binary-encounter-Bethe (BEB) theory on Hartree-Fock orbitals with an ωB97M-V threshold predicts that gaseous TaHCl2 (name: dichlorohydridotantalum) (remark: not checked against measurements; Hartree-Fock's electronic state may differ from DFT's) has a total electron impact ionisation cross-section at 70 eV of 11.2 Å², a total electron impact ionisation cross-section at 100 eV of 10.7 Å², a total electron impact ionisation cross-section at 200 eV of 8.28 Å², a total electron impact ionisation cross-section at 500 eV of 4.77 Å² and a total electron impact ionisation cross-section at 1000 eV of 2.87 Å².
DFT-HSE06 gives an Pt atom at an interstitial site inside a suspended 1T-PtS₂ monolayer (remark: the same atoms are lower as another defect; such values missed their lab check) a transition level ε(+/0) measured from the VBM of 0.67 eV, a transition level ε(+/0) measured down from the CBM of 2.02 eV, a (+1/0) transition level referenced to vacuum of -6.35 eV, a transition level ε(0/-) measured from the VBM of 2.14 eV, a transition level ε(0/-) measured down from the CBM of 0.55 eV and a (0/-1) transition level referenced to vacuum of -4.88 eV.
ωB97X-D3(BJ) gives the transition state of the gas-phase reaction Hf(N(CH3)2)4 + Si(NH2)4 → Hf(NHSi(NH2)3)(N(CH3)2)3 + HN(CH3)2 (singlet path; second reactant: a molecular model of an amino group; surface modeled: silicon nitride) (remark: another of the model's groups binds in the highest saddle, which may lie too low) an incipient H–N bond distance of 1.41 Å and a Mayer bond order of the forming H-N bond of 0.33.
r2SCAN-D4//ωB97X-D3(BJ) predicts that the gas-phase dissociative ionization e⁻ + ZnMe2(OMe2) → ZnMe(OMe2) + CH3⁺ + 2 e⁻ (remark: not checked against measurements) has a thermochemical threshold Eth(0 K) of 13.12 eV.
HSE06 ΔSCF on r2SCAN+rVV10 geometries predicts that an O atom (in O2; bonded to O, and to N of the surface) of reacted O2 (split into O (on N) and O (on Si)) on amorphous Si3N4 with 4.3 NH2 and 4.3 NH per nm² (coverage 0.86 per nm²) (remark: not checked against measurements; one small patch, and a learned potential made the glass; the surface is metastable, as it has a lower form; other products may be lower; less sure, as electrons probably drifted into a level that the hole pulls down) has a ΔBE(O 1s) vs. gas-phase H₂O (reference O bonded to 2 H) of -2.47 eV.
ωB97M-V//ωB97X-D3(BJ) predicts that the splitting of XeF(g) into atomic xenon and atomic fluorine (remark: not checked against measurements) has a BDE(0 K) of 0.28 eV.
rev-vdW-DF2 on r2SCAN+rVV10 geometries predicts that the reaction Si-F + H2 → Si-H + HF of one molecule with one Si-F bond in F-doped silicon oxide (SiOF) with 7 at.% F (amorphous Si₃₆F₈O₆₈ model) (single 1.58 Å bond chosen as typical, d(Si–F) = 1.58 Å and d(Si–O) = 1.60, 1.61, 1.61 Å at the attacked Si, leaving F coordinated to 1 Si) (remark: barely checked against measurements; the glass is a bond-switching model; probably about 0.2 eV too low, to judge by coupled cluster on molecules) has a TS energy (relative to the isolated molecule and bare glass) of 2.46 eV and a reaction barrier measured from the molecule's most stable state beside the bond of 2.57 eV.
ωB97M-V/SMD//B3LYP-D4 gives the third transition state in the aqueous cleavage of the Si-N bond of Si(NH2)F2-NHSiH3 (a cluster model of silicon nitride) by HF with H3O⁺ (3 further explicit waters, etchant at 1 mol/L, its parts already together, associative path; at this point: H transfer) a Wiberg index of the scissile Si–N bond to the leaving group of 0.63, an IAO partial charge of the central Si of 1.94 e and an IAO atomic charge on the departing N atom of -1.07 e.